First-principles data

Task: estimate the hybrid DFT (HSE06) result for Zn substituting for Li in LiNb3O8 (P21/m) (1 in 4) (remark: doubtful: it includes the strain energy of another functional's geometry).
Answer: substitution energy 2.64 eV

Task: estimate the DFT (r2SCAN) result for a Pd substitutional on Ni in NiTi2 (#227) (1 out of 8).
Answer: substitution energy -0.26 eV

Q: What does DFT (r2SCAN) give for Ta substituting for Zr in Sc2ZrAl6 (P6/mmm) (1 in 6)?
A: The substitution energy is 1.41 eV.

Task: estimate the DFT (r2SCAN) result for an Al substitutional on In (site 1 of 2) in SnIn2S5 (#1) (1 out of 8).
Answer: substitution energy -1.22 eV

Task: estimate the hybrid DFT (HSE06) result for an Ag substitutional on Zn (site 2 of 3) in Zn3Ca5 (#69) (1 out of 12).
Answer: substitution energy -0.21 eV

Q: What does DFT (r2SCAN) give for a Sc substitutional on Zr (site 1 of 2) in TaZr4Hf3N8 (#166) (1 out of 8)?
A: The substitution energy is -0.89 eV.

Task: estimate the DFT (PBEsol) result for Ag substituting for Ti in L12 TiPt3 (Pm-3m) (1 in 8) (remark: doubtful).
Answer: substitution energy 2.36 eV

Q: What does DFT (r2SCAN) give for a Cd substitutional on Mn in Sn4FeMn (#97) (1 out of 4)?
A: The substitution energy is 1.09 eV.

Q: What does SOGGA give for P substituting for O (next to 2 Ca and 3 Ti) in CaTi2O4 (Cmcm) (1 in 24) (remark: doubtful: it includes the strain energy of another functional's geometry)?
A: The substitution energy is 6.51 eV.

Q: What does optB88-vdW give for a vanadium substitutional on Nb (8-fold site) in CrMo3Nb4 (#123) (1 out of 16) (remark: doubtful: it includes the strain energy of another functional's geometry)?
A: The substitution energy is 0.17 eV.

Task: estimate the hybrid DFT (HSE06) result for Ge substituting for Ga in NiGaSn (F-43m) (1 in 8).
Answer: substitution energy 0.45 eV

Task: estimate the r2SCAN+SOC result for a P substitutional on As (site 5 of 7) in Ga6InAs7 (#8) (1 out of 21) (remark: doubtful: it includes the strain energy of another functional's geometry).
Answer: substitution energy -0.05 eV

Q: What does DFT (PBEsol) give for a La substitutional on Y in Al2Pd4YCa (#187) (1 out of 4)?
A: The substitution energy is 0.42 eV.

Task: estimate the r2SCAN+D3(BJ) result for S substituting for N in WN2 (Fd-3m) (1 in 16).
Answer: substitution energy 0.09 eV

Task: estimate the DFT (PBEsol) result for Ti substituting for Sc in LaScAl2 (Fm-3m) (1 in 8) (remark: doubtful).
Answer: substitution energy 1.00 eV

Task: estimate the hybrid DFT (HSE06) result for a Hf substitutional on Sr in SrSnO3 (strontium stannate) (#74) (1 out of 8) (remark: doubtful: it includes the strain energy of another functional's geometry).
Answer: substitution energy 2.53 eV

Task: estimate the PBEsol+D3(BJ) result for a Sn substitutional on Sb in Au2Sb (#194) (1 out of 8) (remark: doubtful: it includes the strain energy of another functional's geometry).
Answer: substitution energy -0.50 eV

Task: estimate the TM result for a Zr substitutional on Ta in ordered Ta0.5Nb0.5MoC (#156) (1 out of 4) (remark: doubtful: it includes the strain energy of another functional's geometry).
Answer: substitution energy -0.03 eV

Q: What does DFT (PBEsol) give for Ge substituting for Sn in Mg2SnSiP4 (I-4) (1 in 8)?
A: The substitution energy is 0.04 eV.

Task: estimate the MS0 result for a N substitutional on C in AlTi2C MAX phase (#194) (1 out of 8) (remark: doubtful: it includes the strain energy of another functional's geometry).
Answer: substitution energy -2.07 eV

Q: What does hybrid DFT (HSE06) give for a Nb substitutional on Ta in Ir2TaZrSi2 (#11) (1 out of 4) (remark: doubtful: it includes the strain energy of another functional's geometry)?
A: The substitution energy is -0.16 eV.

Task: estimate the MS2 result for a Se substitutional on Te in BiLaTe (#129) (1 out of 8) (remark: doubtful: it includes the strain energy of another functional's geometry).
Answer: substitution energy -0.54 eV

Task: estimate the PET-OMat-S (machine-learned potential) result for Cd substituting for Al in AgCu2AlS4 (I-42m) (1 in 4).
Answer: substitution energy 2.16 eV

Q: What does DFT (LDA) give for a Zn substitutional on Ga in Ga2Sc6N (#225) (1 out of 8) (remark: doubtful: it includes the strain energy of another functional's geometry)?
A: The substitution energy is 0.82 eV.

Task: estimate the DFT (PBEsol) result for a Hg substitutional on Cd in ordered Mg0.75Cd0.25S (#215) (1 out of 8).
Answer: substitution energy 0.91 eV

Task: estimate the rVV10 result for a Ti substitutional on Zr in RuZrI6 (#157) (1 out of 6).
Answer: substitution energy 0.86 eV

Task: estimate the MACE-MPA-0 (machine-learned potential) result for O substituting for N (site 1 of 3) in ZrNb3CN3 (P3m1) (1 in 12).
Answer: substitution energy -0.82 eV

Q: What does r2SCAN+SOC give for W substituting for Nb in Zr4NbAu3 (P4/mmm) (1 in 4) (remark: doubtful: it includes the strain energy of another functional's geometry)?
A: The substitution energy is 0.11 eV.

Q: What does optPBE-vdW give for Zr substituting for Ta in TaWGe (P31m) (1 in 9) (remark: doubtful: it includes the strain energy of another functional's geometry)?
A: The substitution energy is -0.82 eV.

Q: What does DFT (r2SCAN) give for a Cs substitutional on K (next to 7 K and 4 P) in AuK5P2 (#194) (1 out of 30)?
A: The substitution energy is 0.08 eV.

Task: estimate the DFT (LDA) result for a Bi substitutional on Sb (next to 6 Te) in GeSb4STe6 (#164) (1 out of 12) (remark: doubtful: it includes the strain energy of another functional's geometry).
Answer: substitution energy -0.19 eV

Q: What does SCAN+rVV10 give for Ta substituting for Zr (8-fold site) in Mn5Si3-type Zr5Si3 (P63/mcm) (1 in 20) (remark: doubtful: it includes the strain energy of another functional's geometry)?
A: The substitution energy is 0.42 eV.